DFT results

MoGe (P4/nmm) was studied in PET-OMAD-S (machine-learned potential), where its min. optical phonon freq. at Γ (imag. as negative) equals 160.6 cm⁻¹. Within LDA, Zn2Pb2Bi3As (C2) is found to have a min. optical phonon freq. at Γ (imag. as negative) of 29.10 cm⁻¹.